Simulation summary

LDA run on Pt₃SSe₂Te₃ (P3m1), nanosheet, layer count 1 finished: calculated electronic band gap = 0.00 eV
WC run on AlBAs₂, slab model of the (112̄0) surface, approximately 9 Å thick, {110} in cubic notation finished: calculated electronic band gap = 0.38 eV
PBEsol run on Sn3Ge3N8 (Pm) finished: calculated electronic band gap = 0.70 eV
PBE0@PBE run on SrMgF4 (Cmc21), (010) surface, 7.4 Å film finished: calculated electronic band gap = 9.21 eV